First-principles data

Co$_{12}$Zn$_2$P$_7$ (P$\bar{6}$, no. 174) was studied in r²SCAN, where its states at the Fermi level per eV per atom of its element (Co 3d) equals 0.52, its states at the Fermi level per eV per atom of its element (Zn 3d) equals 0.004 and its states at the Fermi level per eV per atom of its element (P 3p) equals 0.10.
Ba4YPt3O12 (C2/m) was studied in r²SCAN, where its states at the Fermi level per eV per atom of its element (Ba 5d) equals 0.059, its states at the Fermi level per eV per atom of its element (Y 4d) equals 0.022, its states at the Fermi level per eV per atom of its element (Pt 5d) equals 1.02 and its states at the Fermi level per eV per atom of its element (O 2p) equals 0.38.